First-principles data

| compound | system | method | remark | result |
|---|---|---|---|---|
| a-InGaZnO4 at a low density of 5.53 g/cm³ | O atom (neighbours Ga at 1.98 Å (which has 4 O), Zn at 2.01 Å (4 O), In at 2.09 Å (5 O), Zn at 2.22 Å (5 O); 2.31 Å from the defect) at an O vacancy holding one H (charge -1; as H on metal; the missing O was bonded to 2 In and 1 Ga; nearest metals In at 1.4 Å, In at 2.1 Å, Ga at 2.7 Å, Ga at 3.2 Å and Zn at 3.2 Å) | r2SCAN ΔSCF | not checked against measurements; a learned potential made the glass; it may ionize in a larger cell; metals trap two of the electrons, and in HSE06 such forms are almost never as stable as charge +1; without the cell's charged background, about 0.2 eV higher per unit of positive charge | core-level O 1s binding-energy shift (relative to its element's mean in the defect-free film) -0.56 eV |
| 4H-SiC(0001) slab with one H atom bonded to each top-layer Si atom | O atom (in H3O4Ru; bonded to Ru) of reacted RuO4 (split into ORu (on C and Si) and 3 × OH (with H from the slab, on Si)), coverage 1.02 per nm² | PBEsol ΔSCF on r2SCAN+rVV10 geometries | not checked against measurements; other products may be lower | core-level O 1s binding-energy shift (relative to O bonded to Ru in gaseous RuO4) -4.85 eV |